Simulation summary

Q: What does r²SCAN+rVV10 give for HCl/Si(111)-(2×2) (adatoms plus rest atoms) at 3.9 HCl nm⁻², from the clean surface (1.53 nm² slab cell) (remark: a rebuilt layer, which a real surface needn't reach; from a provisional projection)?
A: The mean H-Si ICOHP for added H bonded to 1 Si is -6.18 eV and the avg. H-Si bond order from ICOBI, added H on 1 Si is 0.94.